Simulation summary

When Ca2ZrHfO6 (space group No. 225) (on the lattice of Sr2ZrHfO6) is calculated with mBJ (remark: doubtful), the hole effective mass mh* harmonically averaged over directions is 1.562 m_e.

When ordered NiGe0.25Si0.75 (space group No. 146) (+1.2% biaxial strain in the (0001) plane) is calculated with r2SCAN, the electronic DOS in a window of about ±0.2 eV centered on the Fermi energy is 0.326 states/eV per atom, the ΔE vs. the undeformed cell is 2.651 meV per atom and the average of the two in-plane principal stresses (tension taken as positive) is 2.996 GPa.